Simulation summary

| Compound | Symmetry | Theory | Formation energy per atom [eV per atom] |
|---|---|---|---|
| KTlHg2S4 | I222 | r²SCAN+rVV10 | -0.51 |
| LaPd₂Ga₃ | P6/mmm | r2SCAN | -0.80 |
| MgTiVO₄ | P4₁22 | r²SCAN+U | -2.95 |
| Zr₃Al₆Ge | Cmmm | r2SCAN | -0.44 |
| Mg₂₇Te₁₆Se₇S₄ | F4̄3m | r²SCAN+rVV10 | -1.17 |
| Co₂SeS₃ | P2₁ | r2SCAN | -0.41 |
| Li₂Si₂O₃Se₂ | P2 | r2SCAN | -2.04 |
| Ti₂Ta₃Ni₁₃Te₂ | P4̄m2 | r2SCAN | -0.37 |